| Formula | Symmetry | Case | Method | Remark | Result |
|---|---|---|---|---|---|
| tetragonal BaLiOH | P4/nmm, #129 | neutral Ba vacancy, 32-atom host supercell | r²SCAN | - | mean outward shift of the defect site's first shell of neighbours 0.206 Å; largest shift of a host atom 0.259 Å |
| MnFe5Al6 | Cmmm | (010) surface, 18.2 Å film | GGA-PBEsol | - | surface energy 2.2 J/m² |
| CrTi2Ge2 | P4/mbm | W substituting for Ti, 1 in 12 | r²SCAN | - | density of states within about 0.4 eV of the Fermi level 0.553 states/eV per atom |
| triclinic Cu2NiLa | P-1, #2 | (110) face, 12.1 Å thick | GGA-PBEsol | - | surface energy 1.2 J/m² |
| Pt2PdTe6 | P-31m | - | SevenNet-0 (machine-learned potential) | - | elastic constant C11 46.51 GPa; elastic constant C12 45.27 GPa; elastic constant C13 20.92 GPa; elastic constant C33 28.99 GPa; elastic constant C44 -3.68 GPa |
| InGa5Se5S | Cm | neutral Se vacancy (site 1 of 5), 36-atom cell | PBEsol+D3(BJ) | - | calculated widest gap near the Fermi level 0.329 eV; calculated gap between filled and empty levels 0.329 eV |
| tetragonal PtRh | P4/nmm, #129 | - | GGA-PBEsol | - | energy of formation 0.0 eV per atom |
| monoclinic ordered CdS0.75Te0.25 | Cm, #8 | (010) face, 8.5 Å thick | BLYP | - | calculated band gap 1.8 eV |
| Ru2BiPb3 | C2/m | - | HSE | doubtful: the cell and its end members may not have kept one structure | energy of mixing from RuBi2 and RuPb2 in the Pnnm structure 66.32 meV/atom |
| half-Heusler BiPdEr | - | - | HSE12s | - | calculated band gap 0.0 eV |
| orthorhombic Sn2SrBaO4 | Pmm2, #25 | - | PBEsol+D3(BJ) | - | calculated band gap 1.2 eV |
| tetragonal PdK5O2Br | P4/mmm, #123 | Ca at the K position (10-fold site), substituted fraction x = 1/20 | GGA-PBEsol | doubtful: the moment doesn't fit the electron count, so bands are partly filled on this k-mesh | net spin moment of the cell 0.775 μB; largest spin moment on one atom 0.011 μB |